{"formula": "wurtzite-type Al0.67Sc0.33N(0001) capacitor with Ti-terminated TiN(111) electrodes at zero bias", "case": "8 cation planes thick, ordered alloy with zigzag chains of the rarer cation, rock-salt TiN strained to fit the film, abrupt single-domain model, with Pt in place of the metal of the electrode's first plane at its top interface, polarized away from the top interface", "xc": "HSE06 band edges on the r2SCAN+rVV10 line-up", "remark": "this method missed its lab check; the electrode is strained by up to 5.6%; an electrode reconstructed", "electron Schottky barrier height with polarization pointing away from the interface [eV]": 2.03, "electron Schottky barrier height with polarization pointing toward the interface [eV]": 2.07, "φ_Bp at the interface where P points from the electrode into the film [eV]": 2.20, "hole Schottky barrier height with polarization pointing toward the interface [eV]": 2.16}
{"formula": "polar Pca2_1 Hf0.5Zr0.5O2(001) slab between the Ti faces of two TiN(111) electrodes shorted together", "case": "8 cation planes thick, ordered alloy, rock-salt TiN strained to fit the film, abrupt single-domain model, polarization counted from cubic fluorite, with Ta in place of all the outermost cations and 1/2 O added for each outermost cation at its top interface, polarized toward the top interface", "xc": "r2SCAN+rVV10", "remark": "the same calculation in HSE06 missed its lab check", "electron Schottky barrier height with polarization pointing away from the interface [eV]": 0.93, "electron Schottky barrier height with polarization pointing toward the interface [eV]": 1.17, "φ_Bp at the interface where P points from the electrode into the film [eV]": 3.68, "hole Schottky barrier height with polarization pointing toward the interface [eV]": 3.44}
{"formula": "T-phase (P4mm) BaTiO3 (001) layer between two grounded Pt (001) contacts", "case": "17 cation planes thick, ending in TiO2, fcc Pt strained to fit the film, abrupt single-domain model, with Al in place of all the outermost cations at its top interface, polarized toward the top interface, reached by spontaneous reversal from the opposite polarity", "xc": "RPBE on r2SCAN+rVV10 geometries", "remark": "the same calculation in HSE06 missed its lab check; carriers spilled into the film in r2SCAN+rVV10, so barriers and fields reflect a pinned band edge, not the interface", "electron Schottky barrier height with polarization pointing away from the interface [eV]": 0.26, "electron Schottky barrier height with polarization pointing toward the interface [eV]": -0.20, "φ_Bp at the interface where P points from the electrode into the film [eV]": 1.64, "hole Schottky barrier height with polarization pointing toward the interface [eV]": 2.10}
{"formula": "tetragonal-phase (P4mm) PbTiO3 (001) capacitor with a SrO-ended SrRuO3(001) lower electrode and a Pd(001) upper electrode, shorted", "case": "17 cation planes thick, ending in TiO2, cubic perovskite SrRuO3 and fcc Pd strained to fit the film, abrupt single-domain model, polarized away from the top interface", "xc": "RPBE on r2SCAN+rVV10 geometries", "remark": "the same calculation in HSE06 missed its lab check; carriers spilled into the film in r2SCAN+rVV10, so barriers and fields reflect a pinned band edge, not the interface", "electron Schottky barrier height with polarization pointing away from the interface [eV]": 0.82, "electron Schottky barrier height with polarization pointing toward the interface [eV]": -0.34, "φ_Bp at the interface where P points from the electrode into the film [eV]": 0.90, "hole Schottky barrier height with polarization pointing toward the interface [eV]": 2.07}
{"formula": "a shorted capacitor of polar (Pca21) HfO2 (001) between Ti-ended TiN(111) electrodes", "case": "8 cation planes thick, rock-salt TiN strained to fit the film, abrupt single-domain model, polarization counted from cubic fluorite, with 1/2 O removed for each outermost cation at its top interface, polarized away from the top interface", "xc": "TASK on r2SCAN+rVV10 geometries", "remark": "the same calculation in HSE06 missed its lab check", "electron Schottky barrier height with polarization pointing away from the interface [eV]": 1.66, "electron Schottky barrier height with polarization pointing toward the interface [eV]": 1.63, "φ_Bp at the interface where P points from the electrode into the film [eV]": 4.18, "hole Schottky barrier height with polarization pointing toward the interface [eV]": 4.21}
{"formula": "shorted capacitor of polar (Pca21) Hf0.5Zr0.5O2 (001) on Ti-ended TiN(111) and under Ta-ended TaN(111)", "case": "8 cation planes thick, ordered alloy, rock-salt TiN and rock-salt TaN strained to fit the film, abrupt single-domain model, polarization counted from cubic fluorite, polarized toward the top interface", "xc": "TASK on r2SCAN+rVV10 geometries", "remark": "the same calculation in HSE06 missed its lab check", "electron Schottky barrier height with polarization pointing away from the interface [eV]": 1.27, "electron Schottky barrier height with polarization pointing toward the interface [eV]": 2.15, "φ_Bp at the interface where P points from the electrode into the film [eV]": 4.08, "hole Schottky barrier height with polarization pointing toward the interface [eV]": 3.21}
{"formula": "orthorhombic (Pca2_1) ZrO2(001) ferroelectric capacitor with W(110) electrodes at zero bias", "case": "8 cation planes thick, bcc W strained to fit the film, abrupt single-domain model, polarization counted from cubic fluorite, with 1/2 H added for each outermost cation at its top interface, polarized toward the top interface", "xc": "PBEsol with a finer k-mesh on r2SCAN+rVV10 geometries", "remark": "the same calculation in HSE06 missed its lab check", "electron Schottky barrier height with polarization pointing away from the interface [eV]": 1.30, "electron Schottky barrier height with polarization pointing toward the interface [eV]": 1.46, "φ_Bp at the interface where P points from the electrode into the film [eV]": 2.55, "hole Schottky barrier height with polarization pointing toward the interface [eV]": 2.39}
{"formula": "T-phase (P4mm) PbTiO3 (001) layer between two grounded Au (001) contacts", "case": "17 cation planes thick, ending in TiO2, fcc Au strained to fit the film, abrupt single-domain model", "xc": "PBEsol on r2SCAN+rVV10 geometries", "remark": "the same calculation in HSE06 missed its lab check; the electrode is strained by up to 5.7%; sensitive to the k-mesh; a band edge is near the Fermi level in r2SCAN+rVV10, so carriers may spill into the film", "electron Schottky barrier height with polarization pointing away from the interface [eV]": 0.96, "electron Schottky barrier height with polarization pointing toward the interface [eV]": 0.13, "φ_Bp at the interface where P points from the electrode into the film [eV]": 0.69, "hole Schottky barrier height with polarization pointing toward the interface [eV]": 1.52}
{"formula": "shorted capacitor of tetragonal (P4mm) BaTiO3 (001) on SrO-ended SrRuO3(001) and under TiN(001)", "case": "17 cation planes thick, ending in TiO2, cubic perovskite SrRuO3 and rock-salt TiN strained to fit the film, abrupt single-domain model, polarized away from the top interface, reached by spontaneous reversal from the opposite polarity", "xc": "TASK on r2SCAN+rVV10 geometries", "remark": "the same calculation in HSE06 missed its lab check; the top electrode is strained by up to 6.1%; sensitive to spin; carriers spilled into the film in r2SCAN+rVV10, so barriers and fields reflect a pinned band edge, not the interface", "electron Schottky barrier height with polarization pointing away from the interface [eV]": 0.04, "electron Schottky barrier height with polarization pointing toward the interface [eV]": 0.15, "φ_Bp at the interface where P points from the electrode into the film [eV]": 2.59, "hole Schottky barrier height with polarization pointing toward the interface [eV]": 2.47}
{"formula": "wurtzite Al0.86B0.14N(0001) capacitor with short-circuited Ta(111) electrodes", "case": "8 cation planes thick, ordered alloy with zigzag chains of the rarer cation, bcc Ta strained to fit the film, single domain", "xc": "HSE06 band edges on the r2SCAN+rVV10 line-up", "remark": "this method missed its lab check; an electrode reconstructed; an interface reacted", "electron Schottky barrier height with polarization pointing away from the interface [eV]": 2.40, "electron Schottky barrier height with polarization pointing toward the interface [eV]": 2.04, "φ_Bp at the interface where P points from the electrode into the film [eV]": 3.45, "hole Schottky barrier height with polarization pointing toward the interface [eV]": 3.82}
{"formula": "orthorhombic (Pca2_1) ZrO2(111) ferroelectric capacitor with Ru(0001) electrodes at zero bias", "case": "6 cation planes thick, hcp Ru strained to fit the film, abrupt single-domain model, polarization counted from cubic fluorite, with 1/2 H added for each outermost cation at its top interface, polarized away from the top interface", "xc": "TASK on r2SCAN+rVV10 geometries", "remark": "the same calculation in HSE06 missed its lab check", "electron Schottky barrier height with polarization pointing away from the interface [eV]": 2.11, "electron Schottky barrier height with polarization pointing toward the interface [eV]": 2.22, "φ_Bp at the interface where P points from the electrode into the film [eV]": 2.97, "hole Schottky barrier height with polarization pointing toward the interface [eV]": 2.86}
{"formula": "orthorhombic (Pca2_1) ZrO2(001) ferroelectric capacitor with Mo(110) electrodes at zero bias", "case": "8 cation planes thick, bcc Mo strained to fit the film, abrupt single-domain model, polarization counted from cubic fluorite", "xc": "PBEsol on r2SCAN+rVV10 geometries", "remark": "the same calculation in HSE06 missed its lab check", "electron Schottky barrier height with polarization pointing toward the interface [eV]": 1.17}
{"formula": "wurtzite Al0.67Sc0.33N(0001) capacitor with short-circuited Mo(110) electrodes", "case": "8 cation planes thick, ordered alloy with zigzag chains of the rarer cation, bcc Mo strained to fit the film, abrupt single-domain model, with 1/3 N removed and 1/3 O added for each outermost cation at its top interface, polarized away from the top interface", "xc": "TASK on r2SCAN+rVV10 geometries", "remark": "the same calculation in HSE06 missed its lab check", "electron Schottky barrier height with polarization pointing away from the interface [eV]": 1.38, "electron Schottky barrier height with polarization pointing toward the interface [eV]": 1.78, "φ_Bp at the interface where P points from the electrode into the film [eV]": 2.63, "hole Schottky barrier height with polarization pointing toward the interface [eV]": 2.23}
{"formula": "orthorhombic (Pca2_1) Hf0.5Zr0.5O2(001) ferroelectric capacitor with W(110) electrodes at zero bias", "case": "8 cation planes thick, ordered alloy, bcc W strained to fit the film, abrupt single-domain model, polarization counted from cubic fluorite, with Ru in place of the metal of the electrode's first plane at its top interface, polarized away from the top interface", "xc": "LDA on r2SCAN+rVV10 geometries", "remark": "the same calculation in HSE06 missed its lab check", "electron Schottky barrier height with polarization pointing away from the interface [eV]": 1.63, "electron Schottky barrier height with polarization pointing toward the interface [eV]": 1.69, "φ_Bp at the interface where P points from the electrode into the film [eV]": 2.35, "hole Schottky barrier height with polarization pointing toward the interface [eV]": 2.29}
{"formula": "shorted capacitor of wurtzite Al0.67Sc0.33N (0001) on Ti-ended TiN(111) and under W(110)", "case": "8 cation planes thick, ordered alloy with zigzag chains of the rarer cation, rock-salt TiN and bcc W strained to fit the film, abrupt single-domain model, polarized away from the top interface", "xc": "TASK on r2SCAN+rVV10 geometries", "remark": "the same calculation in HSE06 missed its lab check; the bottom electrode is strained by up to 5.6%", "electron Schottky barrier height with polarization pointing away from the interface [eV]": 1.38, "electron Schottky barrier height with polarization pointing toward the interface [eV]": 2.17, "φ_Bp at the interface where P points from the electrode into the film [eV]": 2.65, "hole Schottky barrier height with polarization pointing toward the interface [eV]": 1.86}
{"formula": "orthorhombic (Pca2_1) Hf0.5Zr0.5O2(001) ferroelectric capacitor with Pd(111) electrodes at zero bias", "case": "8 cation planes thick, ordered alloy, fcc Pd strained to fit the film, abrupt single-domain model, polarization counted from cubic fluorite", "xc": "HSE06 band edges on the r2SCAN+rVV10 line-up", "remark": "this method missed its lab check; the electrode is strained by up to 5.4%", "electron Schottky barrier height with polarization pointing away from the interface [eV]": 2.77, "electron Schottky barrier height with polarization pointing toward the interface [eV]": 3.43, "φ_Bp at the interface where P points from the electrode into the film [eV]": 2.99, "hole Schottky barrier height with polarization pointing toward the interface [eV]": 2.34}